[r²SCAN] Hf3Fe2Cu (P4/mmm): NN Hf–Fe separation = 2.69 Å, NN Hf–Cu separation = 2.81 Å
[r²SCAN+rVV10] SrPbSe2 (P4/mmm): ab-plane hole mass = 0.17 m_0, hole effective mass along [001] = 0.22 m_0
[r²SCAN] ZrPdGa (P63/mmc): bulk resistivity times mean free path along the axis where the product is largest = 22.5 ×10⁻¹⁶ Ω m²
[r²SCAN] RbNaSnO3 (C2/c), 119Sn Mössbauer spectrum: δ(Sn) relative to CaSnO3 or SnO2 = 0.47 mm/s, Mössbauer quadrupole splitting of tin = 0.87 mm/s, principal EFG component V_zz at the Sn site = -9.72 ×10²¹ V/m², (V_xx − V_yy)/V_zz at the Sn site = 0.71